compound  system  theory  remark  result
gaseous CoHF2  name: difluorohydridocobalt  ωB97M-V//ωB97X-D3(BJ)  -  energy of the optimised, rearranged cation relative to the vertically ionised molecule -3.43 eV; energy of the relaxed anion relative to the anion at the neutral geometry -0.87 eV
gaseous SbMe3  name: trimethylantimony  ωB97M-V//ωB97X-D3(BJ)  -  change in cation energy upon geometry optimization from the neutral structure -0.52 eV
gaseous SnF4(NHMe2)  name: (dimethylamine)tetrafluorotin  ωB97M-V//ωB97X-D3(BJ)  -  E⁺(R_cation) − E⁺(R_neutral) for a cation made of weakly interacting fragments -2.45 eV; energy of the relaxed anion relative to the anion at the neutral geometry -1.32 eV
gaseous Ge(SH)3  name: tris(sulfanyl)germanium  ωB97M-V//ωB97X-D3(BJ)  -  change in cation energy upon geometry optimization from the neutral structure -1.06 eV; energy of the relaxed anion relative to the anion at the neutral geometry -0.81 eV
gaseous SiHCl2  name: dichlorosilyl radical  ωB97M-V//ωB97X-D3(BJ)  -  change in cation energy upon geometry optimization from the neutral structure -1.16 eV; energy of the relaxed anion relative to the anion at the neutral geometry -0.89 eV
gaseous NbMe2  name: dimethylniobium  ωB97M-V//ωB97X-D3(BJ)  -  change in cation energy upon geometry optimization from the neutral structure -0.22 eV
gaseous Co(CO)2(NO)(N2)  name: dicarbonyl(dinitrogen)(nitrosyl)cobalt  ωB97M-V//ωB97X-D3(BJ)  spin-contaminated  change in cation energy upon geometry optimization from the neutral structure -0.53 eV; anion relaxation energy, E(relaxed) − E(at neutral geometry), for an anion in loosely bound fragments -0.75 eV
gaseous SiOF2  name: difluorooxosilicon  ωB97M-V//ωB97X-D3(BJ)  -  change in cation energy upon geometry optimization from the neutral structure -0.58 eV; energy of the relaxed anion relative to the anion at the neutral geometry -0.98 eV
gaseous SiH3(CH2Ph)  name: (benzyl)silane  ωB97M-V//ωB97X-D3(BJ)  -  change in cation energy upon geometry optimization from the neutral structure -0.29 eV
gaseous ZrF2(NMe2)2  name: bis(dimethylamido)difluorozirconium  ωB97M-V//ωB97X-D3(BJ)  -  change in cation energy upon geometry optimization from the neutral structure -0.71 eV
gaseous SiH2(NiPr2)  name: (diisopropylamido)dihydridosilicon  ωB97M-V//ωB97X-D3(BJ)  -  change in cation energy upon geometry optimization from the neutral structure -0.85 eV; energy of the relaxed anion relative to the anion at the neutral geometry -0.71 eV
gaseous TeMe  name: methyltellurium  ωB97M-V//ωB97X-D3(BJ)  -  change in cation energy upon geometry optimization from the neutral structure -0.01 eV; energy of the relaxed anion relative to the anion at the neutral geometry -0.03 eV
gaseous SiH(OMe)2  name: hydridodimethoxosilicon  ωB97M-V//ωB97X-D3(BJ)  -  change in cation energy upon geometry optimization from the neutral structure -1.39 eV; energy of the relaxed anion relative to the anion at the neutral geometry -0.85 eV
gaseous Sc(NH2)3  name: triamidoscandium  ωB97M-V//ωB97X-D3(BJ)  -  change in cation energy upon geometry optimization from the neutral structure -0.67 eV
gaseous V(NMe2)4  name: tetrakis(dimethylamido)vanadium  ωB97M-V//ωB97X-D3(BJ)  -  change in cation energy upon geometry optimization from the neutral structure -0.86 eV
gaseous Ge(O)Me  name: methyloxogermanium  ωB97M-V//ωB97X-D3(BJ)  spin-contaminated  change in cation energy upon geometry optimization from the neutral structure -1.02 eV
gaseous GeF3(NH2)  name: aminotrifluorogermane  ωB97M-V//ωB97X-D3(BJ)  -  change in cation energy upon geometry optimization from the neutral structure -0.92 eV
gaseous SiEtCl2  name: dichloro(ethyl)silicon  ωB97M-V//ωB97X-D3(BJ)  -  change in cation energy upon geometry optimization from the neutral structure -1.16 eV; energy of the relaxed anion relative to the anion at the neutral geometry -0.90 eV
gaseous AsH2(OMe)  name: methoxyarsine  ωB97M-V//ωB97X-D3(BJ)  -  change in cation energy upon geometry optimization from the neutral structure -1.10 eV
gaseous MoO2Cl2(NHMe2)  name: dichloro(dimethylamine)dioxomolybdenum  ωB97M-V//ωB97X-D3(BJ)  -  E⁺(R_cation) − E⁺(R_neutral) for a cation made of weakly interacting fragments -1.94 eV; energy of the relaxed anion relative to the anion at the neutral geometry -0.52 eV
gaseous ZrF(NH2)  name: amidofluorozirconium  ωB97M-V//ωB97X-D3(BJ)  a ground state's spin is unsure  change in cation energy upon geometry optimization from the neutral structure -0.18 eV; energy of the relaxed anion relative to the anion at the neutral geometry -0.05 eV
gaseous Si(NMe2)4  name: tetrakis(dimethylamino)silane  ωB97M-V//ωB97X-D3(BJ)  -  change in cation energy upon geometry optimization from the neutral structure -0.49 eV
gaseous Zn(EtCp)2  name: bis(ethylcyclopentadienyl)zinc  ωB97M-V//ωB97X-D3(BJ)  -  change in cation energy upon geometry optimization from the neutral structure -0.35 eV
gaseous LuH3  name: lutetium trihydride  ωB97M-V//ωB97X-D3(BJ)  -  energy of the optimised, rearranged cation relative to the vertically ionised molecule -2.23 eV; energy of the relaxed anion relative to the anion at the neutral geometry -0.36 eV